First-principles data

Q: What does r2SCAN+U give for a (001)-oriented surface of ZnNi15Si8O32 (C2/m, monoclinic) (same facet, different termination) (remark: may be polar)?
A: The specific surface energy is 2.4 J m-2.

Q: What does r2SCAN+rVV10 give for a (100)-oriented surface of indium zirconium selenide In2ZrSe3 (P21/m, monoclinic)?
A: The specific surface energy is 0.2 J m-2.

Q: What does DFT (r2SCAN) give for the (100) surface of Ag16Mg7HgGe8O32 (I-4) (remark: perhaps lowered by a distortion)?
A: The specific surface energy is 1.0 J m-2.

Q: What does DFT (r2SCAN) give for a (112)-oriented surface of ditungsten boride (I4/mcm, tetragonal)?
A: The specific surface energy is 3.5 J m-2.

Q: What does r2SCAN+U give for a (001)-oriented surface of Cu2VO3(AsO4) (Cm, monoclinic) (remark: may be polar)?
A: The specific surface energy is 0.7 J m-2.

Task: estimate the r2SCAN+rVV10 result for a (201)-oriented surface of strontium indium sulfide (Pnma, orthorhombic).
Answer: specific surface energy 0.8 J m-2

Task: estimate the DFT (r2SCAN) result for the (0001) surface of Nb3C2 (R-3m).
Answer: specific surface energy 2.4 J m-2

Task: estimate the DFT (r2SCAN) result for a (021)-oriented surface of Zr3CAs (Cmcm, orthorhombic).
Answer: specific surface energy 2.0 J m-2

Task: estimate the DFT (r2SCAN) result for the (0001) surface of DyGa3 (R-3m).
Answer: specific surface energy 1.0 J m-2

Q: What does DFT (r2SCAN) give for a (211)-oriented surface of normal spinel magnesium indium sulfide?
A: The specific surface energy is 0.6 J m-2.

Task: estimate the r2SCAN+rVV10 result for a (210)-oriented surface of cesium tellurate (Pnma, orthorhombic).
Answer: specific surface energy 0.3 J m-2

Task: estimate the r2SCAN+rVV10 result for a (100)-oriented surface of cesium mercury tin telluride Cs2HgSnTe4 (I-42m, tetragonal).
Answer: specific surface energy 0.3 J m-2

Task: estimate the DFT (r2SCAN) result for a (210)-oriented surface of intermetallic Ti6AuSn (Pm-3, cubic).
Answer: specific surface energy 1.9 J m-2

Q: What does DFT (r2SCAN) give for a (001)-oriented surface of intermetallic Sc2RhIn (P4/mmm, tetragonal)?
A: The specific surface energy is 1.4 J m-2.

Task: estimate the DFT-PBEsol result for a (061)-oriented surface of niobium molybdenum boride NbMoB (Cmcm, orthorhombic).
Answer: specific surface energy 3.5 J m-2

Q: What does DFT (r2SCAN) give for a (11-20)-oriented surface of iron aluminum silicide Fe3Al2Si (P-3m1, trigonal)?
A: The specific surface energy is 1.7 J m-2.

Q: What does DFT (r2SCAN) give for a (211)-oriented surface of ordered TiGa0.5Al0.5 (P4/mmm, tetragonal)?
A: The specific surface energy is 1.9 J m-2.

Q: What does DFT (r2SCAN) give for the (11-21) surface of Y6MnBi2 (P-62m)?
A: The specific surface energy is 1.0 J m-2.

Task: estimate the DFT (r2SCAN) result for a (110)-oriented surface of calcium molybdenum oxide Ca3MoO6 (P21/c, monoclinic).
Answer: specific surface energy 1.1 J m-2

Q: What does r2SCAN+rVV10 give for a (112)-oriented surface of scheelite-type LiBiF4?
A: The specific surface energy is 0.6 J m-2.

Task: estimate the DFT (r2SCAN) result for a (112)-oriented surface of Nd3Ru2B2N3 (I4/mmm, tetragonal).
Answer: specific surface energy 1.3 J m-2

Task: estimate the r2SCAN+rVV10 result for a (102)-oriented surface of ThW2Si2C (P4/mmm, tetragonal).
Answer: specific surface energy 2.3 J m-2

Q: What does DFT (r2SCAN) give for a (0001)-oriented surface of L11 NiCu (R-3m, rhombohedral)?
A: The specific surface energy is 1.9 J m-2.

Q: What does DFT (r2SCAN) give for the (0001) surface of Ti2TaAlC2 (P63/mmc)?
A: The specific surface energy is 2.2 J m-2.